Crystal; Space group; Method; Result
cubic SrMn7O12; -; r2SCAN+U; "plasma frequency 2.76 eV; rms Fermi velocity 4.95 ×10⁵ m/s; resistivity times mean free path 32.1 ×10⁻¹⁶ Ω m²; spin polarisation of current 100 %"
Hf2Co7; Fmmm; r²SCAN; "plasma frequency 3.32 eV; rms Fermi velocity 2.43 ×10⁵ m/s; resistivity times mean free path 13.8 ×10⁻¹⁶ Ω m²; lowest plasma frequency 2.47 eV; highest plasma frequency 3.80 eV; resistivity times mean free path along best axis 11.5 ×10⁻¹⁶ Ω m²"
La3Ni2Al2; Pbcm; r²SCAN; "plasma frequency 1.80 eV; rms Fermi velocity 1.92 ×10⁵ m/s; resistivity times mean free path 31.2 ×10⁻¹⁶ Ω m²; lowest plasma frequency 1.63 eV; highest plasma frequency 1.93 eV; resistivity times mean free path along best axis 27.5 ×10⁻¹⁶ Ω m²"
Pt2HfIn; P63/mmc; r²SCAN; "plasma frequency 4.54 eV; rms Fermi velocity 5.56 ×10⁵ m/s; resistivity times mean free path 14.4 ×10⁻¹⁶ Ω m²; lowest plasma frequency 3.54 eV; highest plasma frequency 4.96 eV; resistivity times mean free path along best axis 12.6 ×10⁻¹⁶ Ω m²"
La2RuAg; Fm-3m; r²SCAN; "plasma frequency 4.55 eV; rms Fermi velocity 5.41 ×10⁵ m/s; resistivity times mean free path 13.2 ×10⁻¹⁶ Ω m²"
MoPt3Zn2; P4/mmm; r²SCAN; "plasma frequency 6.04 eV; rms Fermi velocity 6.70 ×10⁵ m/s; resistivity times mean free path 10.1 ×10⁻¹⁶ Ω m²; lowest plasma frequency 5.78 eV; highest plasma frequency 6.17 eV; resistivity times mean free path along best axis 9.73 ×10⁻¹⁶ Ω m²"
La4GeSiN; Cmcm; r²SCAN; "plasma frequency 2.21 eV; rms Fermi velocity 3.43 ×10⁵ m/s; resistivity times mean free path 36.9 ×10⁻¹⁶ Ω m²; lowest plasma frequency 1.79 eV; highest plasma frequency 2.49 eV; resistivity times mean free path along best axis 29.3 ×10⁻¹⁶ Ω m²"
Sr2In3Ge2; C2/m; r²SCAN; "plasma frequency 4.14 eV; rms Fermi velocity 6.53 ×10⁵ m/s; resistivity times mean free path 20.2 ×10⁻¹⁶ Ω m²; lowest plasma frequency 3.70 eV; highest plasma frequency 4.38 eV; resistivity times mean free path along best axis 18.0 ×10⁻¹⁶ Ω m²"